Computed values

formula, space group, system, method, remark, result
WMoS2Se2, Pm, -, PBE+D3(BJ), -, formation enthalpy -0.81 eV/atom
WPtNi, Imm2, "(100) surface, 4.1 Å film", LDA, -, electron work function 5.17 eV
eta-Ni₃Ti, -, "(0001) surface, d_slab = 14.4 Å", PET-OMat-S (machine-learned potential), -, surface energy σ 2.07 J/m^2
NiPtCoFe, Pmmm, -, PW91, doubtful: it includes the strain energy of another functional's geometry, formation enthalpy -0.12 eV/atom
CoGa, -, "(110) film, about 12 Å thick, with Ti for the outermost Ga", PBE, -, mean distance to the closest neighbouring atom 2.470 Å; vertical distance between the top and bottom atoms 10.44 Å; nearest-neighbor distance between a substituted site and the rest of the film 2.514 Å
Cu₂Co, Fm3̄m, "(111) surface, d_slab = 12.8 Å", MEAM (force field), "doubtful: the cells may differ in a second way, such as a distortion that only some of them made, so their differences needn't come from the stated change", surface energy σ -0.11 J/m^2
Hf2VNbN4, Pmm2, -, MACE-MPA-0 (machine-learned potential), -, atomic volume 10.8 Å³ per atom
L12 Pt3Zn, Pm-3m, -, LDA, -, density of states N(E) averaged over approximately EF ± 0.2 eV 0.820 states/eV per atom; mean Fermi velocity ⟨vF⟩ 4.605 10⁵ m/s
Zn₃Be₂Se₂Te₃, Cm, -, HSE06, -, calculated max. energy gap near EF 1.763 eV; calculated energy separation between the highest filled and lowest empty states 1.763 eV
Cd₄TeSe₂S, P4̄2m, -, PBEsol+D3(BJ), -, atomic volume 27.8 Å³ per atom
dhcp Al, -, "neutral Al interstitial, 36-site supercell, all Δμ = 0 relative to the elemental phases", PET-OMat-S (machine-learned potential), -, defect formation enthalpy ΔHf 2.97 eV
Al₂Cr₃Ti₃C₄, P3m1, -, PBE, -, unit-cell parameter a 2.997 Å; unit-cell parameter c 17.86 Å
Pb₄Te₂SSe, Pmmm, -, r²SCAN, doubtful: the cell and its end members may not have kept one structure, Pb₄S₃Se–Pb₄Te₃Se mixing energy (Pmmm endmembers as reference) 49.30 meV/atom
ScN, I4/mmm, at a (001) biaxial strain of -3%, PW91, -, calculated energy separation between the highest filled and lowest empty states 0.000 eV
NbWS2Se2, Cm, "sheet, 1 layer", PBE+D3(BJ), -, formation enthalpy -0.75 eV/atom
AlGa₅As₆, P3m1, "neutral As monovacancy (site 3 of 6), 48-site supercell, all Δμ = 0 relative to the elemental phases", LDA, doubtful: it includes the strain energy of another functional's geometry, defect formation enthalpy ΔHf 3.24 eV
PdAg3, P-6m2, -, PBE, -, density of states N(E) averaged over approximately EF ± 0.2 eV 0.355 states/eV per atom; mean Fermi velocity ⟨vF⟩ 8.730 10⁵ m/s
hcp Hf, -, -, PBE, -, density of states N(E) averaged over approximately EF ± 0.2 eV 0.778 states/eV per atom; mean Fermi velocity ⟨vF⟩ 4.010 10⁵ m/s
Cu₃InO₂, R3̄m, "Mn dopant on an In site, sublattice concentration 1/4", PBE, -, total magnetic moment per cell 4.096 Bohr magnetons; max. atomic spin moment ms 3.829 Bohr magnetons
NbSiAs, P4/nmm, "Al dopant on a Si site, sublattice concentration 1/8", PBEsol, -, unit-cell parameter a 3.484 Å; unit-cell parameter c 7.902 Å; avg. dopant–NN distance (8 neighbors) 2.584 Å; change in average atomic volume 0.762 %
MoHfN₂, P6̄m2, -, PBEsol, -, C13 176.3 GPa; C33 665.9 GPa; C44 194.2 GPa; polycrystalline Poisson's ratio ν (Hill average) 0.242; polycrystalline longitudinal sound velocity 7.008 km s⁻¹; polycrystalline transverse sound velocity 4.088 km s⁻¹
Ti₃AgCuTeP₆O₂₄, R3, -, HSE06+D3(BJ), doubtful: it includes the strain energy of another functional's geometry, Cu₂Ti₃TeP₆O₂₄–Ag₂Ti₃TeP₆O₂₄ mixing energy (R3 endmembers as reference) 2.354 meV/atom
monoclinic Ga₂S₃, -, "(010) surface, d_slab = 9.6 Å", HSE06@PBE, -, IP 6.90 eV
tr3-CaSi₂, -, "(101̄1) surface, d_slab = 19.4 Å", PBE, -, density of states N(E) averaged over approximately EF ± 0.2 eV 0.341 states/eV per atom
PtZnSn2, P-3m1, "(11-20) surface, 4.4 Å film", PBE, doubtful, density of states N(E) averaged over approximately EF ± 0.2 eV 0.528 states/eV per atom
Al₆GaSb₇, I4̄m2, "neutral Sb monovacancy (site 1 of 4), 28-site supercell, all Δμ = 0 relative to the elemental phases", PBEsol, -, defect formation enthalpy ΔHf 2.65 eV
NbTaYLaO₈, P2, -, PBEsol, -, formation enthalpy -3.31 eV/atom
ZB InAs, -, "neutral In monovacancy, 32-site supercell, μ_In at the In-rich limit", PBEsol, doubtful: it includes the strain energy of another functional's geometry, defect formation enthalpy ΔHf 3.80 eV
InTi₄C₂Sb, P6̄m2, "(112̄0) surface, d_slab = 8.0 Å", PBE, -, electron work function 3.76 eV
IrWO₄, Cmmm, "(010) surface, d_slab = 13.4 Å", r²SCAN, -, electron work function 4.76 eV
HfNb2CN2, P-3m1, "Si substituting for C, 1 in 4", PBE, -, density of states N(E) averaged over approximately EF ± 0.4 eV 0.352 states/eV per atom
marcasite-type FeP₂, -, "neutral P-on-Fe antisite, cell size N_atoms = 24", mBJ, -, total magnetic moment per cell 0.961 Bohr magnetons; max. atomic spin moment ms 0.573 Bohr magnetons